MnFe2F6 (P4_2/mnm) was studied in r2SCAN+U shifted to the HSE06 gap, where its energy at which direct absorption first reaches 1 per micrometre equals 4.89 eV, its calculated offset of the absorption onset above the band gap equals 1.32 eV, its energy at which direct absorption first reaches 10 per micrometre equals 5.49 eV, its direct-transition absorption coefficient α(589 nm) equals 0.00 per μm and its ideal solar cell efficiency η (thickness L = 0.5 μm, direct absorption) equals 0.0 %.
Within r2SCAN+rVV10 shifted to the HSE06 gap, C14H17N3O5 (P-1) is found to have an energy at which direct absorption first reaches 1 per micrometre of 3.93 eV, a calculated offset of the absorption onset above the band gap of 0.08 eV, an energy at which direct absorption first reaches 10 per micrometre of 4.29 eV, a direct-transition absorption coefficient α(589 nm) of 0.00 per μm and an ideal solar cell efficiency η (thickness L = 0.5 μm, direct absorption) of 0.1 %.
Within r2SCAN shifted to the HSE06 gap, Sc2(SeO4)3 (P2_1/c) is found to have an energy at which direct absorption first reaches 1 per micrometre of 6.33 eV, a calculated offset of the absorption onset above the band gap of 0.21 eV, an energy at which direct absorption first reaches 10 per micrometre of 6.72 eV, a direct-transition absorption coefficient α(589 nm) of 0.00 per μm and an ideal solar cell efficiency η (thickness L = 0.5 μm, direct absorption) of 0.0 %.
C14H12BrNO (P21) was studied in r2SCAN+rVV10 shifted to the HSE06 gap, where its energy at which direct absorption first reaches 1 per micrometre equals 3.87 eV, its calculated offset of the absorption onset above the band gap equals 0.10 eV, its energy at which direct absorption first reaches 10 per micrometre equals 3.95 eV, its direct-transition absorption coefficient α(589 nm) equals 0.00 per μm and its ideal solar cell efficiency η (thickness L = 0.5 μm, direct absorption) equals 0.1 %.
Within r2SCAN shifted to the HSE06 gap, CaBi2PtO6 (R3) is found to have an energy at which direct absorption first reaches 1 per micrometre of 2.93 eV, a calculated offset of the absorption onset above the band gap of 0.21 eV, an energy at which direct absorption first reaches 10 per micrometre of 3.37 eV, a direct-transition absorption coefficient α(589 nm) of 0.00 per μm and an ideal solar cell efficiency η (thickness L = 0.5 μm, direct absorption) of 5.1 %.
Within r2SCAN shifted to the HSE06 gap, Na3POS3 (Cmc2_1) is found to have an energy at which direct absorption first reaches 1 per micrometre of 4.33 eV, a calculated offset of the absorption onset above the band gap of 0.25 eV, an energy at which direct absorption first reaches 10 per micrometre of 4.74 eV, a direct-transition absorption coefficient α(589 nm) of 0.00 per μm and an ideal solar cell efficiency η (thickness L = 0.5 μm, direct absorption) of 0.0 %.
C12H8CdN2O3S2 (P-1) was studied in r2SCAN+rVV10 shifted to the HSE06 gap, where its energy at which direct absorption first reaches 1 per micrometre equals 3.51 eV, its calculated offset of the absorption onset above the band gap equals 0.17 eV, its energy at which direct absorption first reaches 10 per micrometre equals 3.72 eV, its direct-transition absorption coefficient α(589 nm) equals 0.00 per μm and its ideal solar cell efficiency η (thickness L = 0.5 μm, direct absorption) equals 1.1 %.
Within r2SCAN+U shifted to the HSE06 gap, BaCoO2Br (Cmcm) is found to have an energy at which direct absorption first reaches 1 per micrometre of 3.68 eV, a calculated offset of the absorption onset above the band gap of 0.00 eV, an energy at which direct absorption first reaches 10 per micrometre of 4.83 eV, a direct-transition absorption coefficient α(589 nm) of 0.00 per μm and an ideal solar cell efficiency η (thickness L = 0.5 μm, direct absorption) of 0.6 %.
CH10AlFN2O6P2 (Cmcm) was studied in r2SCAN+rVV10 shifted to the HSE06 gap, where its energy at which direct absorption first reaches 1 per micrometre equals 7.69 eV, its calculated offset of the absorption onset above the band gap equals 0.35 eV, its energy at which direct absorption first reaches 10 per micrometre equals 8.66 eV, its direct-transition absorption coefficient α(589 nm) equals 0.00 per μm and its ideal solar cell efficiency η (thickness L = 0.5 μm, direct absorption) equals 0.0 %.
Within r2SCAN+rVV10 shifted to the HSE06 gap, ZnBrCl (Cmc2_1) is found to have an energy at which direct absorption first reaches 1 per micrometre of 5.04 eV, a calculated offset of the absorption onset above the band gap of 0.08 eV, an energy at which direct absorption first reaches 10 per micrometre of 5.77 eV, a direct-transition absorption coefficient α(589 nm) of 0.00 per μm and an ideal solar cell efficiency η (thickness L = 0.5 μm, direct absorption) of 0.0 %.
Within r2SCAN shifted to the HSE06 gap, Rb2SrThO4 (P2/m) is found to have an energy at which direct absorption first reaches 1 per micrometre of 4.84 eV, a calculated offset of the absorption onset above the band gap of 0.34 eV, an energy at which direct absorption first reaches 10 per micrometre of 5.70 eV, a direct-transition absorption coefficient α(589 nm) of 0.00 per μm and an ideal solar cell efficiency η (thickness L = 0.5 μm, direct absorption) of 0.0 %.
YSeF (Cmcm) was studied in r2SCAN shifted to the HSE06 gap, where its energy at which direct absorption first reaches 1 per micrometre equals 3.83 eV, its calculated offset of the absorption onset above the band gap equals 0.47 eV, its energy at which direct absorption first reaches 10 per micrometre equals 4.06 eV, its direct-transition absorption coefficient α(589 nm) equals 0.00 per μm and its ideal solar cell efficiency η (thickness L = 0.5 μm, direct absorption) equals 0.2 %.
K3Mg2CdF9 (P-3m1) was studied in r2SCAN shifted to the HSE06 gap, where its energy at which direct absorption first reaches 1 per micrometre equals 8.22 eV, its calculated offset of the absorption onset above the band gap equals 0.54 eV, its energy at which direct absorption first reaches 10 per micrometre equals 8.61 eV, its direct-transition absorption coefficient α(589 nm) equals 0.00 per μm and its ideal solar cell efficiency η (thickness L = 0.5 μm, direct absorption) equals 0.0 %.
NpCl2F (Cm) was studied in r2SCAN+rVV10 shifted to the HSE06 gap, where its energy at which direct absorption first reaches 1 per micrometre equals 3.62 eV, its calculated offset of the absorption onset above the band gap equals 0.07 eV, its energy at which direct absorption first reaches 10 per micrometre equals 5.87 eV, its direct-transition absorption coefficient α(589 nm) equals 0.00 per μm and its ideal solar cell efficiency η (thickness L = 0.5 μm, direct absorption) equals 0.8 %.
NaCeP2Se6 (P2_1/c) was studied in r2SCAN+rVV10 shifted to the HSE06 gap, where its energy at which direct absorption first reaches 1 per micrometre equals 2.95 eV, its calculated offset of the absorption onset above the band gap equals 0.04 eV, its energy at which direct absorption first reaches 10 per micrometre equals 4.40 eV, its direct-transition absorption coefficient α(589 nm) equals 0.00 per μm and its ideal solar cell efficiency η (thickness L = 0.5 μm, direct absorption) equals 1.7 %.
Lu3AlO6 (R-3) was studied in r2SCAN shifted to the HSE06 gap, where its energy at which direct absorption first reaches 1 per micrometre equals 6.35 eV, its calculated offset of the absorption onset above the band gap equals 0.21 eV, its energy at which direct absorption first reaches 10 per micrometre equals 6.97 eV, its direct-transition absorption coefficient α(589 nm) equals 0.00 per μm and its ideal solar cell efficiency η (thickness L = 0.5 μm, direct absorption) equals 0.0 %.